Simulation summary

trigonal C2Ge2Ta3V (space group P3m1); DFT-r2SCAN; nearest-neighbour bond length d(V–C) 2.10 Å; nearest-neighbour bond length d(Ta–C) 2.19 Å; nearest-neighbour bond length d(V–Ge) 2.58 Å; nearest-neighbour bond length d(Ta–Ge) 2.70 Å